First-principles data

Task: estimate the r²SCAN ΔSCF on r²SCAN+rVV10 geometries result for a C atom (in a molecule with no bond to the surface; bonded to H and 2 N; C-N 1.32 to 1.36 Å) of intact adsorbed 1,2,4-triazole on a-SiO2 (4.1 Si-CH3/nm²) (surface concentration Γ = 0.69 nm⁻²) (remark: its lab check passed, but had no case like this; one small patch, and a learned potential made the glass).
Answer: core-level C 1s binding energy (from the vacuum level of the adsorbate-free surface, calibrated to one measured line) 290.49 eV

Task: estimate the RPBE ΔSCF on r²SCAN+rVV10 geometries result for a C atom (in C2H5S; bonded to 3 H and C) of the adsorbed product of the step EtSH → SEt* + H* (EtSH dissociates at a bond to H) on adsorbate-free Ru(0001) (surface concentration Γ = 0.99 nm⁻²) (remark: its lab check passed, but had no case like this; the product may have lower forms).
Answer: core-level C 1s binding energy (from the Fermi level, calibrated to one measured line) 285.02 eV

Q: What does HSE06 ΔSCF on r²SCAN+rVV10 geometries give for a C atom (in C9H24HfN3; bonded to 3 H and N; one of 3 alike) of the adsorbed product of the step Hf(NEtMe)4 → Hf(NEtMe)3* + NEtMe* on bare monoclinic ZrO2(-111) (coverage 0.75 per nm²) (remark: its lab check passed, but had no case like this; the product may have lower forms)?
A: The core-level C 1s binding energy (from the vacuum level of the adsorbate-free surface, calibrated to one measured line) is 290.61 eV.

Q: What does r²SCAN ΔSCF on r²SCAN+rVV10 geometries give for a C atom (in C6H16HfN2; bonded to 3 H and C; one of 2 alike) of the adsorbed product of the step O-H* + O-Hf(NEtMe)3* → (O)2Hf(NEtMe)2* + HNEtMe (earlier: Hf(NEtMe)4 binds at O-H and loses NEtMe as HNEtMe) on hydroxylated monoclinic HfO2(001), with 7.6 bridging OH per nm² (coverage 0.95 per nm²) (remark: its lab check passed, but had no case like this; the product may have lower forms)?
A: The core-level C 1s binding energy (from the vacuum level of the adsorbate-free surface, calibrated to one measured line) is 289.52 eV.